DFT results

[rVV10] rhombohedral GeVTe3 (space group R-3): lowest q = 0 optical phonon frequency ν_opt (minus sign if imaginary) = -119.7 cm-1
[r²SCAN+SOC] rhombohedral Rh2Cu3 (space group R-3m), +1.5% biaxial strain parallel to (0001): mean density of states in a window of roughly ±0.2 eV centred on EF = 0.875 states/eV per atom, strain energy = 6.693 meV/atom, mean in-plane stress σ∥ (positive = tensile) = 5.373 GPa
[PBEsol] orthorhombic InAlPSb (space group Pmc21): E_f = -0.22 eV atom⁻¹
[PET-OMat-S (machine-learned potential)] trigonal TlGa2Al3As6 (space group P3m1): lowest q = 0 optical phonon frequency ν_opt (minus sign if imaginary) = 21.91 cm-1
[TASK] rhombohedral Mg4ZnS4Se (space group R3m): calculated lowest direct band-gap energy E_dir = 4.012 eV
[HSE12s+SOC] rhombohedral BaPt2Ni (space group R-3m): calculated band gap = 0.00 eV
[PBEsol] Ba2AgCuTe2F2 (space group P-4m2), at 1 GPa: mean atomic volume = 22.6 Å3/atom
[PBEsol] orthorhombic Hf4Nb4InGa (space group Cmmm): mean atomic volume = 19.1 Å3/atom
[r2SCAN] V3Zn6Al2Ga (space group C2/m), at 6 GPa: mean atomic volume = 13.2 Å3/atom
[PET-OMAD-S (machine-learned potential)] orthorhombic Y2HfTi3Ir4 (space group C222), uniaxial strain ε = -0.8% along [100]: mean atomic volume = 19.3 Å3/atom
[PET-OMat-S (machine-learned potential)] RbTlCuAuI4 (space group C2), -0.5% uniaxial strain along [100]: lowest q = 0 optical phonon frequency ν_opt (minus sign if imaginary) = 16.89 cm-1
[HSE06+BSE] orthorhombic SnH3Cl (space group Cmc21), at p = 4 GPa: exciton binding energy (lowest direct state) = 0.471 eV, n at 589 nm including e–h interaction = 2.130